Compound; Symmetry; System; Method; Remark; Result
RuAsSe; No. 4; vacancy on the selenium sublattice (VSe), 2a site (0.35, 0.88, 0.88), most favorable growth conditions for the defect; r²SCAN with HSE06 band edges; further charges may be stable; "formation energy E_f of the defect with charge +2 for a Fermi level at the top of the valence band 2.47 eV; formation energy E_f of the defect with charge 0 for a Fermi level at the top of the valence band 2.43 eV; formation energy E_f of the defect with charge -1 for a Fermi level at the top of the valence band 3.68 eV; formation energy E_f of the defect with charge -2 for a Fermi level at the top of the valence band 4.97 eV"
Ba3GdInS6; R-3c; (05-54) surface, ending in S over S and S, from the bulk band edges; r²SCAN+rVV10; -; electron affinity 2.52 eV
CuPt-ordered Ga0.5Al0.5As; -; hydrogen interstitial defect (H_{i}), growth conditions giving the lowest defect formation energy; r²SCAN with HSE06 band edges; -; "formation energy E_f of the defect with charge +1 for a Fermi level at the top of the valence band 1.35 eV; formation energy E_f of the defect with charge -1 for a Fermi level at the top of the valence band 2.99 eV"
AgHgVO4; C2; (10-1) surface, ending in O over O, from the bulk band edges; r²SCAN; -; valence band maximum below the vacuum level 6.71 eV